Computed values

## wurtzite AlN with Be on 16.7% of the cation sites and Ti on 16.7% of the cation sites, stress-free, one quasi-random Al32Be8Ti8N48 cell
r2SCAN+rVV10 results
remark: not checked against measurements
lattice constant a: 3.111 Å
lattice parameter c: 4.874 Å

## amorphous InGaZnO4 of low density (5.24 g/cm³), In atom (with a share of the trapped electrons; neighbours O at 2.06, 2.21, 2.23, 2.31 and 2.33 Å; nearest metal In at 2.74 Å; 2.71 Å from the defect) at interstitial H (charge -1; as a hydroxyl; nearest metals Zn at 2.6 Å, In at 2.7 Å, In at 2.7 Å, Ga at 3.0 Å and Ga at 3.3 Å)
r2SCAN results
remark: such values missed their lab check, which had only other elements; a learned potential made the glass; metals trap two of the electrons, and in HSE06 such forms are almost never as stable as charge +1; includes a lasting rearrangement of the glass
C_Q (e²qQ/h) of ¹¹⁵In: 249 MHz
η$_Q$: 0.18